{"formula": "Cu5Au6Ga", "sg": "P2/m", "xc": "r2SCAN meta-GGA", "ε1 at 633 nm": -12, "optical dielectric constant (imaginary part, 633 nm)": 7.2}
{"formula": "Mn₃Pd₂Au₆", "sg": "C2/m", "xc": "r2SCAN meta-GGA", "Mn 3d electron count per atom (filled states)": 5.5, "occupied Mn 3d band center relative to the Fermi level [eV]": -3.39, "Pd 4d electron count per atom (filled states)": 9.5, "occupied Pd 4d band center relative to the Fermi level [eV]": -2.54, "Au 5d electron count per atom (filled states)": 9.7, "occupied Au 5d band center relative to the Fermi level [eV]": -4.68}
{"formula": "BaFe₂Nb₂(PO₄)₆", "sg": "P2₁/c", "xc": "r2SCAN+U", "average partial charge on barium by Bader partitioning [e]": 1.71, "average partial charge on iron by Bader partitioning [e]": 2.10, "average partial charge on niobium by Bader partitioning [e]": 3.03, "average partial charge on phosphorus by Bader partitioning [e]": 3.91, "average partial charge on oxygen by Bader partitioning [e]": -1.48}
{"formula": "NbWMo₆", "sg": "P4/mmm", "xc": "r2SCAN meta-GGA", "reflectivity (450 nm) [%]": 59, "reflectivity (550 nm) [%]": 58, "reflectivity (633 nm) [%]": 60, "reflectivity (650 nm) [%]": 60}
{"formula": "LiGeSbSe₃", "sg": "P3m1", "xc": "HSE06 hybrid DFT", "calculated minimum direct energy gap [eV]": 1.06, "calculated Eg (with SOC) [eV]": 0.89, "calculated minimum direct band gap with spin-orbit coupling [eV]": 0.94}
{"formula": "Cs₃Rb₂TlCl₆", "sg": "C2/m", "xc": "r2SCAN + spin-orbit coupling", "SOC-corrected r2SCAN band gap [eV]": 4.22}
{"formula": "Sc5Co2Bi", "sg": "I4/mcm", "xc": "r2SCAN meta-GGA", "magnitude of the Co spin magnetic moment with spin-orbit coupling [Bohr magnetons]": 0.89}
{"formula": "Sr₂IrAu₃Ga₄", "sg": "P4̄m2", "xc": "r2SCAN meta-GGA", "bulk modulus [GPa]": 82}
{"formula": "Tl₂CuMn₂Se₆", "sg": "C2/m", "xc": "r2SCAN meta-GGA", "total magnetic moment per atom [μB per atom]": 0.5}
{"formula": "Ba₂PtZrO₆", "sg": "Fm3̄m", "xc": "r2SCAN meta-GGA", "average partial charge on barium by Bader partitioning [e]": 1.58, "average partial charge on platinum by Bader partitioning [e]": 1.65, "average partial charge on zirconium by Bader partitioning [e]": 2.59, "average partial charge on oxygen by Bader partitioning [e]": -1.23}
{"formula": "CaNiPdAs₂", "sg": "I4̄m2", "xc": "r2SCAN meta-GGA", "CIELAB lightness L*": 73, "CIE a*": 1, "CIELAB b*": -1, "colour coordinate C* (CIELAB)": 1}
{"formula": "C₁₄H₁₉N₃", "sg": "P2₁", "xc": "r2SCAN+rVV10", "conduction-band density-of-states effective mass [m0]": 3.5, "effective density of states for electrons at T = 300 K [per cm³]": 1.6e+20, "ΔE to next CB [eV]": 0.19, "valence-band hole effective mass [m0]": 7.3, "density of states effective mass of holes [m0]": 5.4, "effective density of states for holes at T = 300 K [per cm³]": 3.2e+20}
{"formula": "CaCu₄Au", "sg": "F4̄3m", "xc": "r2SCAN meta-GGA", "unscreened free-carrier plasma energy ħω_p [eV]": 5.30, "lowest plasmon energy [eV]": 9.17, "LSPR quality factor −ε′/ε″ (λ = 633 nm)": 0.46, "solar absorptivity of the opaque material [%]": 33, "VLT (10 nm film) [%]": 32, "mean imaginary dielectric constant ε₂ due to interband transitions at wavelengths of 800 to 2500 nm": 37}
{"formula": "Pb₆AmF₁₅", "sg": "R3m", "xc": "r2SCAN meta-GGA", "total magnetic moment per atom [μB per atom]": 0.3}
{"formula": "quadruple perovskite TmCu3Mn4O12", "sg": "Im-3", "xc": "r2SCAN+U", "average partial charge on thulium by Bader partitioning [e]": 2.24, "average partial charge on copper by Bader partitioning [e]": 1.21, "average partial charge on manganese by Bader partitioning [e]": 1.98, "average partial charge on oxygen by Bader partitioning [e]": -1.15}
{"formula": "Hf2ZrIn3", "sg": "Cmmm", "xc": "r2SCAN meta-GGA", "remark": "metallic, and in good metals electrons carry most of the heat", "K/μ": 1.78, "longitudinal wave velocity [km/s]": 4.24, "transverse sound velocity [km/s]": 2.40, "vm [km/s]": 2.67, "TD [K]": 286, "amorphous limit of the lattice thermal conductivity [W m⁻¹ K⁻¹]": 0.65}
{"formula": "ScZrRhCu", "sg": "F4̄3m", "xc": "r2SCAN meta-GGA", "mean Sc Bader volume [Å3]": 10.7, "mean Zr Bader volume [Å3]": 14.6, "mean Rh Bader volume [Å3]": 25.2, "mean Cu Bader volume [Å3]": 18.4}
{"formula": "Ba2Ti3S8", "sg": "C2/m", "xc": "r2SCAN+rVV10", "closest Ti–S contact distance [Å]": 2.37, "closest Ba–S contact distance [Å]": 3.05}
{"formula": "Mg₂Ni₂Cu", "sg": "P4/mbm", "xc": "r2SCAN meta-GGA", "smallest nickel–nickel separation d_min [Å]": 2.24, "closest Ni–Cu contact distance [Å]": 2.37, "closest Mg–Ni contact distance [Å]": 2.56}
{"formula": "Ti₄SnTe₈", "sg": "F4̄3m", "xc": "r2SCAN+rVV10", "total magnetic moment per atom [μB per atom]": 0.0}
{"formula": "Sc₆RhZn₂", "sg": "Immm", "xc": "r2SCAN meta-GGA", "CIELAB lightness L*": 80, "CIE a*": -3, "CIELAB b*": 11, "colour coordinate C* (CIELAB)": 11}
{"formula": "Pd₅Pt₅Au₂", "sg": "P1̄", "xc": "r2SCAN meta-GGA", "spin contribution to the total magnetic moment with SOC [μB per formula unit]": 0.00}
{"formula": "MgTi₅", "sg": "Cm", "xc": "r2SCAN meta-GGA", "total magnetic moment per atom [μB per atom]": 0.0}
{"formula": "RbUO₃Cl", "sg": "P2₁/m", "xc": "r2SCAN shifted to the HSE06 gap", "refractive index in the long-wavelength limit": 1.81, "high-frequency dielectric constant": 3.29, "index of refraction at 589 nm": 1.86, "Δn (long-wavelength limit)": 0.090, "birefringence at 589 nm": 0.108, "reciprocal dispersive power": 23}